Calculated properties

With r2SCAN+rVV10, we obtain for a surface N atom (bonded to H and Al, and to Zr of the adsorbate; accepting an H bond from N, donating an H bond to N; level with the adsorbate-free surface's top heavy atom) beside the adsorbed product of the step N-H* + ZrCp(NMe2)3 → N-Zr(C5H5)(NMe2)2* + HNMe2 on AlN(10-10), with one NH2 on each top Al and one H on each top N (coverage 1.08 per nm²) (remark: the product may have lower forms) a N-H bond distance of 1.02 Å, a N-Al bond distance of 1.81 Å, a nitrogen–zirconium bond distance to the adsorbate of 2.10 Å, a H···acceptor distance of the hydrogen bond accepted from N of 2.15 Å and a H-to-acceptor separation in the H bond donated to nitrogen of 2.30 Å.
With r2SCAN+rVV10, we obtain for an N atom (in C6H20N4Ta; bonded to 2 H and Ta; accepting an H bond from O) of the adsorbed product of the step O-Ta(NMe2)4* + NH3 → O-Ta(NH2)(NMe2)3* + HNMe2 (earlier: Ta(NMe2)5 binds at O-H and loses NMe2 as HNMe2) on (101) surface of α-cristobalite SiO2 with a single-silanol density of 4.9 nm⁻² (coverage 0.61 per nm²) (remark: the product may have lower forms) a N-H bond distance of 1.01 Å, a N-Ta bond distance of 2.03 Å, a H···acceptor distance of the hydrogen bond accepted from O of 1.77 Å and a height above the topmost non-hydrogen atom of the adsorbate-free surface of 1.3 Å.
With r2SCAN+rVV10, we obtain for a surface N atom (bonded to H and Si, and to W of the adsorbate; accepting an H bond from N, donating an H bond to N; level with the adsorbate-free surface's top heavy atom) beside the adsorbed product of the step N-W(NtBu)2(NMe2)* + NH3 → N-W(NtBu)2(NH2)* + HNMe2 (earlier: W(NtBu)2(NMe2)2 binds at N-H and loses NMe2 as HNMe2) on NH2- and NH-covered beta-phase Si3N4(0001) (6.0 and 6.0 per nm², respectively) (coverage 0.67 per nm²) (remark: the product may have lower forms) a N-H bond distance of 1.03 Å, a N-Si bond distance of 1.73 Å, a nitrogen–tungsten bond distance to the adsorbate of 1.96 Å, a H···acceptor distance of the hydrogen bond accepted from N of 2.39 Å and a H-to-acceptor separation in the H bond donated to nitrogen of 1.98 Å.